First-principles data

HISS predicts that a (100) film of FeSb2O6 (about 9 Å thick, with Se for the outermost O) (remark: doubtful: the run may have ended in a false, metastable or unconverged electronic or spin state) has a theoretical Eg of 0.00 eV.
GAM gives monoclinic TiCoScSi₂ (C2/m) a theoretical Eg of 0.00 eV.
HSE06 gives the (110) surface of MoPd2Ge3 (Pmc21) (10.0 Å film) a theoretical Eg of 0.00 eV.
PBEsol predicts that α-Ta2C (P-3m1) has a theoretical Eg of 0.00 eV. As measured, Ta2C (P-3m1) has a band gap of 0 eV (a metal, no gap).